Computed values

With vdW-DF-cx, we obtain for SnGeO3 in C2/m (+1.5% biaxial strain in the (001) plane) a calculated lowest direct bandgap of 1.042 eV.

With DFT (PBE), we obtain for orthorhombic MgZn3O4 (magnesium zinc oxide) in Pmm2 (pressurized to 20 GPa) a mean atomic volume of 11.0 Å^3/atom.

With DFT-LDA, we obtain for BaSrHf2O6 in P4/mmm (at 12 GPa) a lattice constant a of 4.022 Å, a c lattice constant of 8.042 Å, a volumetric mass density of 8.655 g cm⁻³ and a ⟨dNN⟩ of 2.169 Å.

With DFT (PBEsol), we obtain for a 2D sheet of cadmium bromide an average in-plane Young's modulus of the sheet of 25.20 N/m.

Calculations on rhombohedral Mg4Zn3O7 (magnesium zinc oxide) in R3m (+1% equibiaxial strain in (0001)) with DFT (PBEsol) yield a strain energy of 1.933 meV/atom and a mean in-plane stress (negative in compression) of 3.494 GPa.

With DFT (PBEsol), we obtain for rhombohedral MnCdTe2 (manganese cadmium telluride) in R3m (antiferromagnetic order between adjacent (0001) planes) a volumetric mass density of 5.456 g cm⁻³ and a ⟨dNN⟩ of 2.716 Å.

With DFT (PBEsol), we obtain for a 2D sheet of RuNiCl6 (ruthenium nickel chloride) a calculated bandgap of 0.42 eV.

Calculations on a 2D sheet of GeSSe (uniaxially strained in-plane by +1.2%, normal to a shortest lattice vector) with CHGNet 0.3.0 (machine-learned potential) yield a lowest Γ-point phonon frequency excluding acoustic modes (imaginary reported as negative) of 68.17 cm⁻¹.